Within r2SCAN, Al-terminated CsCl-type NiAl(100) with one adsorbed Si atom per cell (131 Å² surface cell) is found to have a mean Al–Si bond distance across the interface between added atoms and substrate of 2.50 Å.